Simulation summary

DFT-PBEsol gives Ni diffusion in bulk Rh (remark: the same calculation in r2SCAN missed its lab check) a Q = E_f + Em (E_f = 0 if no defect must form) of 3.77 eV.